We ran rev-vdW-DF2//r2SCAN+rVV10 on the reaction O-SiHCl2* + H → O-SiCl2* + H2 (hydrogen abstraction by a radical; following O-H* + SiHCl3 → O-SiHCl2* + HCl; the grafted Si is bonded to one O of the surface) on hydroxylated α-cristobalite SiO2(101) (single silanols, 4.9 OH/nm²) (computational cell spanning 1.63 nm^2) (remark: not checked against measurements; no other adsorption site was searched) and found that its E_ads before reaction (negative = bound) is -0.03 eV.
When the etch step (*Si)3SiH + HF(g) → (*Si)3SiF + H2(g) (HF replacing H) on Si(111), with one H on each top Si atom (1.15 nm² cell) is calculated with rev-vdW-DF2//r2SCAN+rVV10 (remark: not checked against measurements), the reactant adsorption energy before reaction (negative means binding) is -0.13 eV, the reaction energy from the separated reactants to the separated products is -0.98 eV, the reaction energy to the adsorbed products, referenced to the separated reactants, excluding desorption is -1.03 eV and the desorption energy of the volatile product is 0.05 eV.